Simulation summary

cluster of 3 Rh atoms on Cu(100), lowest-energy geometry found, no chemical reaction with the support | r²SCAN+rVV10 (remark: this method missed its lab check) | energy released per atom when isolated adatoms aggregate into the cluster (positive if exothermic) 0.53 eV | E_(N−1) + E_1 − E_N (adsorbed clusters and isolated adatom) 0.88 eV | energy per metal atom referenced to the bulk phase of the metal 1.17 eV | E_b = (E_slab + n E_atom − E_cluster/slab)/n 4.62 eV
silicon-I, substitutional vanadium atom, q = -1, spin state 2S = 2 | PBEsol (partly with r²SCAN force constants) + T-matrix (remark: not checked against measurements; leaves out scattering by the defect's spin or reorientation; from a small supercell, whose images affect the defect strongly) | ν_res for phonon scattering 2.5 THz
4H-silicon carbide [P6_3mc], W interstitial, 4H polytype, charge +1, spin 1/2, about C3v symmetry, nucleus: Si with 4 C at 1.77 to 2.05 Å and 1 W at 2.21 Å, 2.21 Å from the atom with the most spin, mean of 3 alike | DD-PBE0 on HSE06 geometries (remark: the isotropic part lacks core polarization) | Fermi-contact hyperfine coupling a for silicon-29 11.5 MHz | b(²⁹Si) (A∥ = a + 2b) -1.68 MHz
single H2 molecule in an interstitial position in amorphous 1:1 Ga-Zn oxide, E_F at the CBM, relative to H2 gas | HISS (remark: a learned potential made the glass; not checked against measurements) | formation energy SD across sites bordering voids (H2 undissociated, charge state 0) 0.10 eV